Computed values

At the DD-PBE0 on r2SCAN geometries level, an extra molybdenum atom in phosphosilicate glass with a 1:8 P-to-Si ratio (charge 0, mean over cells) (remark: not checked against measurements; the glass is a bond-switching model; a lower path may be missing; an electronic state is unsure; a saddle is unconfirmed) shows a barrier to migrate 10 Å from its lowest site of 3.63 eV.
At the r2SCAN level, nickel interstitial in amorphous SiO<sub>2</sub> (charge +1, mean over cells) (remark: this method missed its lab check; a learned potential made the glass) shows a barrier to migrate 10 Å from its lowest site of 0.82 eV.
At the r2SCAN level, an interstitial K in p-OSG (SiCOH), CH3/Si = 2/3 (charge +1, mean over cells) (remark: not checked against measurements; the glass is a bond-switching model) shows a barrier to migrate 10 Å from its lowest site of 0.53 eV.
At the DD-PBE0 on r2SCAN geometries level, rhodium interstitial in amorphous HfSiO<sub>4</sub> (charge 0, mean over cells) (remark: not checked against measurements; a learned potential made the glass; a lower path may be missing) shows a barrier to migrate 10 Å from its lowest site of 1.33 eV.
According to PBEsol on r2SCAN geometries, a single Ga interstitial in borosilicate glass containing four B per 15 Si atoms (charge +1, mean over cells) (remark: not checked against measurements; the glass is a bond-switching model; a lower path may be missing) has a barrier to migrate 10 Å from its lowest site of 0.60 eV.
According to r2SCAN+rVV10 on r2SCAN geometries, an extra Cu atom in amorphous SiOCN with 11% H (charge +1, mean over cells) (remark: not checked against measurements; the glass is a bond-switching model) has a barrier to migrate 10 Å from its lowest site of 1.28 eV.
According to PBEsol on r2SCAN geometries, Li dissolved interstitially in a-SiCN:H with 21% H (charge +1, mean over cells) (remark: not checked against measurements; the glass is a bond-switching model; the guest binds to a flaw of the glass in some cells) has a barrier to migrate 10 Å from its lowest site of 1.31 eV.
According to r2SCAN, rhodium interstitial in amorphous Al<sub>2</sub>O<sub>3</sub> (charge +1, mean over cells) (remark: not checked against measurements; a learned potential made the glass; a lower path may be missing) has a barrier to migrate 10 Å from its lowest site of 2.85 eV.
At the PBEsol on r2SCAN geometries level, sodium interstitial in amorphous Si<sub>3</sub>N<sub>4</sub> (charge +1, mean over cells) (remark: not checked against measurements; a learned potential made the glass; the guest binds to a flaw of the glass in some cells; a lower path may be missing) shows a barrier to migrate 10 Å from its lowest site of 3.16 eV.
At the HSE06 on r2SCAN geometries level, copper interstitial in amorphous Ta<sub>2</sub>O<sub>5</sub> (charge +1, mean over cells) (remark: not checked against measurements; a learned potential made the glass) shows a barrier to migrate 10 Å from its lowest site of 0.87 eV.
According to PBEsol on r2SCAN geometries, low-density a-SiO<sub>2</sub> with one extra Cu atom (charge 0, mean over cells) (remark: not checked against measurements; the glass is a bond-switching model) has a barrier to migrate 10 Å from its lowest site of 0.54 eV.
According to DD-PBE0 on r2SCAN geometries, an extra Li atom in OSG (SiCOH) in which one quarter of the bridges are CH<sub>2</sub> (charge +1, mean over cells) (remark: not checked against measurements; the glass is a bond-switching model) has a barrier to migrate 10 Å from its lowest site of 0.72 eV.
At the r2SCAN level, an extra Ru atom in amorphous Hf2Si2O5N2 (charge 0, mean over cells) (remark: not checked against measurements; a learned potential made the glass) shows a barrier to migrate 10 Å from its lowest site of 2.67 eV.
At the PBEsol on r2SCAN geometries level, an extra In atom in hydrogenated amorphous silicon carbide (SiC:H) with 42% H (charge 0, mean over cells) (remark: not checked against measurements; the glass is a bond-switching model; charge or spin leaves the guest in some cells) shows a barrier to migrate 10 Å from its lowest site of 1.69 eV.
According to PBEsol on r2SCAN geometries, copper interstitial in amorphous GeSe<sub>2</sub> (charge +1, mean over cells) (remark: not checked against measurements; a learned potential made the glass; the guest binds to a flaw of the glass in some cells) has a barrier to migrate 10 Å from its lowest site of 0.83 eV.
According to HSE06 on r2SCAN geometries, iridium interstitial in amorphous HfO<sub>2</sub> (charge +1, mean over cells) (remark: not checked against measurements; a learned potential made the glass; a lower path may be missing) has a barrier to migrate 10 Å from its lowest site of 4.00 eV.